Calculated properties

r2SCAN+D3(BJ) run on alpha-beryllium chloride (space group Ibam), uniaxial strain ε = +3% along [001] finished: maximum distance from Be to its first-shell neighbors = 2.037 Å, mean transverse strain ε_trans = -0.464 %
r2SCAN run on Be3HgS2Se2 (space group Pmm2), (010) biaxial strain, ε = -2% finished: maximum distance from Be to its first-shell neighbors = 2.244 Å, ε⊥ (normal to the (010) plane) = 1.395 %